We ran r²SCAN+rVV10 on ZrGe2(021)/hexagonal C(0001) and found that its work of separation per unit area is 0.34 J/m², its minimum distance across the interface d_min is 3.29 Å and its contact potential across the interface is 0.42 eV.